Calculated properties

According to r²SCAN, the (11-20) surface of RbCrSe2 in R3m (3.8 Å film) has a maximum spin magnetic moment on a single atom of 3.237 Bohr magnetons.
At the MS-B86bl level, the (001) facet of orthorhombic IrAl3 in Cmcm (film thickness 12.7 Å) (remark: doubtful: it includes the strain energy of another functional's geometry) shows a γ_surf of 1.94 J m⁻².
At the PET-OMAD-S (machine-learned potential) level, the neutral zinc vacancy (VZn) in tetragonal CaCu2Zn2 in I4/mmm (25-atom cell, chemical potentials of the pure elements) shows a ΔEf of 1.04 eV.
At the HSE level, a tin-on-gallium substitution (SnGa) in hexagonal Ti4GaGeN2 in P-6m2 (1 out of 4) (remark: doubtful) shows a substitutional energy of 0.58 eV.
According to r²SCAN, the (110) facet of orthorhombic Cs2Pt3Te4 in Fmmm (film thickness 6.0 Å) has a γ_surf of 0.63 J m⁻².
According to GGA-PBEsol, the (110) facet of tetragonal Y5Au4Al in P4/mmm (film thickness 7.5 Å) has a WF of 3.46 eV.
According to GGA-PBEsol, neutral antisite hafnium on the zirconium sublattice (HfZr) in rhombohedral Hf2ZrCr2N5 in R-3m (40-atom host supercell) has a density of electronic states g(E) within roughly 0.4 eV on either side of the Fermi level of 0.377 states/eV per atom, a spin polarisation near the Fermi level of 9.85 %, a net spin magnetization integrated over the cell of 19.09 Bohr magnetons and a maximum spin magnetic moment on a single atom of 2.155 Bohr magnetons.
According to rev-vdW-DF2, neutral antisite rhenium on the tungsten sublattice (ReW) in orthorhombic W2MoReS8 in Imm2 (24-atom host supercell) (remark: doubtful: the cells may differ in a second way, such as a distortion that only some of them made, so their differences needn't come from the stated change) has a density of electronic states g(E) within roughly 0.4 eV on either side of the Fermi level of 0.399 states/eV per atom.
At the HSE level, Mg3CuS2Te2 in C2 shows a density of electronic states g(E) within roughly 0.4 eV on either side of the Fermi level of 0.294 states/eV per atom.
According to GGA-PBEsol, the (10-10) facet of hexagonal Ca2MgRh3 in P63/mmc (film thickness 4.7 Å) has a density of electronic states g(E) within roughly 0.2 eV on either side of the Fermi level of 1.147 states/eV per atom.
According to r²SCAN, the (11-20) facet of LiNbO3-type LiUO3 (film thickness 8.1 Å) has a maximum spin magnetic moment on a single atom of 1.102 Bohr magnetons.
At the HISS level, a (110) film of CsSnS3 (about 7 Å thick, with Te for the outermost S) shows a computed minimum direct band gap of 2.870 eV.
According to r2SCAN+SOC, the (100) surface of Sr4Au2N in I4/mmm (7.6 Å film) (remark: doubtful: it includes the strain energy of another functional's geometry) has a γ_surf of 0.52 J m⁻².
According to r²SCAN, a scandium-on-calcium substitution (ScCa) in tetragonal BaCaTe4 in P4/nbm (1 out of 8) has a length of lattice vector a of 7.024 Å, a cell parameter along the c axis of 8.511 Å, an average bond length at the dopant site (8 nearest neighbors) of 3.146 Å and a relative change in volume per atom of -1.096 %.
According to r²SCAN, a neutral C interstitial in SrCrNiP2 in I-4m2 (25-atom cell) has a density of electronic states g(E) within roughly 0.4 eV on either side of the Fermi level of 0.571 states/eV per atom.
At the BEEF-vdW level, Sb substituting for Al (site 3 of 3) in RuAl6 in Cmcm (1 in 24) shows a density of electronic states g(E) within roughly 0.4 eV on either side of the Fermi level of 0.322 states/eV per atom.
According to GGA-PBEsol, the (100) facet of tetragonal Ti2Fe in I4/mmm (film thickness 8.9 Å) has a WF of 3.79 eV.
At the rev-vdW-DF2 level, monoclinic CsRbAg6Te4 in C2/m shows a computed bandgap energy of 1.73 eV.
According to MS-PBEl, the (001) facet of monoclinic SrCaAg in C2/m (film thickness 7.2 Å) has a WF of 2.71 eV.
According to rVV10, the neutral sulfur vacancy (VS) (site 3 of 6) in trigonal HfZrPtS6 in P3m1 (36-atom cell, chemical potentials of the pure elements) (remark: doubtful: the cell isn't fully relaxed) has a ΔEf of 3.86 eV.
According to GGA-PBEsol, the neutral copper vacancy (VCu) (13-fold site) in tetragonal Au4Cu3 in I4/mmm (35-atom host supercell) has a density of electronic states g(E) within roughly 0.4 eV on either side of the Fermi level of 0.305 states/eV per atom.
At the HSE level, a (110) film of YScIrZn (roughly 10 angstroms thick) shows a WF of 3.33 eV.
At the r²SCAN level, the (100) surface of Pb4Se3Te in P21/m (10.1 Å film) (remark: doubtful: the cells may differ in a second way, such as a distortion that only some of them made, so their differences needn't come from the stated change) shows an electron affinity χ of 3.41 eV.
At the r²SCAN level, a zinc-on-aluminum substitution (Zn_{Al}) in cubic V6AlSn in Pm-3 (1 out of 4) shows a density of electronic states g(E) within roughly 0.4 eV on either side of the Fermi level of 1.111 states/eV per atom, a spin polarisation near the Fermi level of -25.70 %, a net spin magnetization integrated over the cell of 11.63 Bohr magnetons and a maximum spin magnetic moment on a single atom of 0.474 Bohr magnetons.